Simulation summary

crystal	case	theory	remark	E_ads (negative for stable adsorption) [eV]
SiH3(NiPr2) on the pristine trigonal α-quartz SiO2 (0001) surface closed by siloxane bridges	0.70 intact molecules per nm²	HSE06-D3//r2SCAN+rVV10	not checked against measurements	-0.54